Formula; System; Method; Remark; Result
H-covered Si(111); reaction H* + H* → H2(g) (recombinative desorption) at two neighbouring top atoms (Si-H and Si-H), 1.15 nm² cell; transition-state theory on r²SCAN+rVV10; this method missed its lab check on barriers; "log10 of the rate constant in s⁻¹ at 400 °C -3.8; log10 of the rate constant in s⁻¹ at 600 °C 0.2; log10 of the rate constant in s⁻¹ at 800 °C 2.8; log10 of the rate constant in s⁻¹ at 1000 °C 4.6"
amorphous SiO2 with 4.1×10¹⁴ OH/cm²; reaction O-H* + Si(nPr)(OMe)3 → O-Si(nPr)(OMe)2* + MeOH (first ligand exchange), 1.45 nm² cell; transition-state theory on rev-vdW-DF2//r²SCAN+rVV10; "r2SCAN+rVV10 missed its lab check on barriers; one patch of a glass that a learned potential made"; "log10 of the surface reaction rate constant in s⁻¹, starting from the adsorbed state, at 100 °C -5.9; log10 of the surface reaction rate constant in s⁻¹, starting from the adsorbed state, at 200 °C -2.0; log10 of the surface reaction rate constant in s⁻¹, starting from the adsorbed state, at 300 °C 0.5; log10 of the surface reaction rate constant in s⁻¹, starting from the adsorbed state, at 400 °C 2.3"